GaPtTiLi in F4̄3m, No. 216 by r2SCAN → lattice constant a 6.097 Å, density 9.368 g/cm³, mean distance to the nearest neighbour 2.640 Å
GaAlIn₂B₂N₆ in P1, No. 1 by PBEsol → hole mass (harmonic mean over directions) 1.769 m_e, shear modulus (Hill average) 76.66 GPa, Young's modulus (Hill average) 198.9 GPa, Poisson's ratio (Hill average) 0.298, longitudinal speed of sound in a polycrystal 7.029 km/s
TiAs2S6 in R3, +1.5% biaxial strain in the (0001) plane by r2SCAN → calculated smallest direct gap 1.684 eV
NaRbSe in P4/nmm, No. 129 by PBEsol → static permittivity 8.7